First-principles data

Task: estimate the r2SCAN+rVV10 result for rhombohedral In3AsS3 (#166).
Answer: formation energy -0.6 eV atom⁻¹